{"compound": "Cs2SiP2", "space_group": "Ibam", "system": "neutral P vacancy, P-rich", "method": "r²SCAN+rVV10", "defect formation enthalpy ΔH_f [eV]": 2.89}
{"compound": "Cd2Sn2SbAs3", "space_group": "C2, monoclinic", "system": "neutral vacant Sb site, Sb-rich", "method": "r²SCAN+rVV10", "defect formation enthalpy ΔH_f [eV]": 1.59}
{"compound": "niobium diarsenide", "space_group": "C2/m, monoclinic", "system": "neutral vacant Nb site, Nb-rich", "method": "r2SCAN meta-GGA", "defect formation enthalpy ΔH_f [eV]": 4.72}
{"compound": "LaAlSn", "space_group": "I4_1md, tetragonal", "system": "neutral vacant Sn site, Sn-rich", "method": "r2SCAN meta-GGA", "defect formation enthalpy ΔH_f [eV]": 1.12}
{"compound": "Cr5Ge3", "space_group": "I4/mcm, tetragonal", "system": "neutral vacant Cr site, Cr-rich growth, Wyckoff site 4b at x = 0, y = 0.5, z = 0.25", "method": "r2SCAN meta-GGA", "defect formation enthalpy ΔH_f [eV]": 0.44}
{"compound": "Zr5GaSn3", "space_group": "P6_3/mcm, hexagonal", "system": "neutral vacant Zr site, Wyckoff 4d, x = 1/3, y = 2/3, z = 0, zirconium-rich growth", "method": "r2SCAN meta-GGA", "defect formation enthalpy ΔH_f [eV]": 2.44}
{"compound": "KLi2As", "space_group": "Pmmn, orthorhombic", "system": "neutral vacant As site, As-rich", "method": "r2SCAN meta-GGA", "defect formation enthalpy ΔH_f [eV]": 4.09}
{"compound": "In2GaAs3", "space_group": "I-4m2, tetragonal", "system": "neutral vacant As site, As-rich chemical potential, lattice site 2c, frac. coords. [0, 0.5, 0.25]", "method": "r²SCAN+rVV10", "defect formation enthalpy ΔH_f [eV]": 2.42}
{"compound": "Pd7Ga3", "space_group": "C2/m, monoclinic", "system": "neutral vacant Pd site, Pd-rich chemical potentials, position 4i, (x, y, z) = (0.21, 0, 0.64)", "method": "r2SCAN meta-GGA", "defect formation enthalpy ΔH_f [eV]": 1.29}
{"compound": "orthorhombic divanadium carbide", "system": "neutral vacant vanadium site, V-rich", "method": "r2SCAN meta-GGA", "defect formation enthalpy ΔH_f [eV]": 4.48}
{"compound": "Ca2RuIrO6", "space_group": "C2/m, monoclinic", "system": "neutral vacant Ca site, Ca-rich", "method": "r2SCAN meta-GGA", "defect formation enthalpy ΔH_f [eV]": 6.45}
{"compound": "La2PdInO6", "space_group": "P2_1/c, monoclinic", "system": "neutral vacant In site, In-rich", "method": "r2SCAN meta-GGA", "defect formation enthalpy ΔH_f [eV]": 2.45}
{"compound": "MnFe6Ge6", "space_group": "P6/mmm, hexagonal", "system": "neutral vacant Mn site, Mn-rich", "method": "r2SCAN meta-GGA", "defect formation enthalpy ΔH_f [eV]": 0.61}
{"compound": "SnWO4", "space_group": "Pnna", "system": "neutral Sn vacancy, Sn-rich", "method": "r2SCAN meta-GGA", "defect formation enthalpy ΔH_f [eV]": 3.12}
{"compound": "FeCo10B3", "space_group": "Fm-3m, cubic", "system": "neutral vacant Co site, 32f site at (0.38, 0.38, 0.38), Co-rich conditions", "method": "r2SCAN meta-GGA", "defect formation enthalpy ΔH_f [eV]": 1.50}
{"compound": "iron mononitride", "space_group": "F-43m, cubic", "system": "neutral vacant N site, N-rich", "method": "r2SCAN meta-GGA", "defect formation enthalpy ΔH_f [eV]": 1.86}
{"compound": "PbSb2O6-type calcium metaantimonate", "system": "neutral vacant Ca site, Ca-rich", "method": "r2SCAN meta-GGA", "defect formation enthalpy ΔH_f [eV]": 13.05}
{"compound": "brannerite-type magnesium metavanadate", "system": "neutral vacant vanadium site, V-rich", "method": "r2SCAN meta-GGA", "defect formation enthalpy ΔH_f [eV]": 11.79}
{"compound": "In3AlP4", "space_group": "P-43m", "system": "neutral P vacancy, P-rich", "method": "r2SCAN meta-GGA", "defect formation enthalpy ΔH_f [eV]": 3.34}
{"compound": "CaIr2O6", "space_group": "P-31m, trigonal", "system": "neutral vacant O site, O-rich", "method": "r2SCAN meta-GGA", "defect formation enthalpy ΔH_f [eV]": 3.00}
{"compound": "BaErCuS3", "space_group": "Cmcm, orthorhombic", "system": "neutral vacant S site, S-rich chemical potential, lattice site 4c, frac. coords. [0, 0.94, 0.25]", "method": "r2SCAN meta-GGA", "defect formation enthalpy ΔH_f [eV]": 4.16}
{"compound": "Sr3As4", "space_group": "Fdd2, orthorhombic", "system": "neutral vacant Sr site, 8a site (0, 0, 0), Sr-rich conditions", "method": "r²SCAN+rVV10", "defect formation enthalpy ΔH_f [eV]": 4.82}
{"compound": "In3GaO6", "space_group": "Ia-3, cubic", "system": "neutral vacant Ga site, Ga-rich", "method": "r2SCAN meta-GGA", "defect formation enthalpy ΔH_f [eV]": 9.47}
{"compound": "NaAs", "space_group": "P2_12_12_1, orthorhombic", "system": "neutral vacant Na site, 4a site (0.15, 0.34, 0.79), Na-rich conditions", "method": "r2SCAN meta-GGA", "defect formation enthalpy ΔH_f [eV]": 1.58}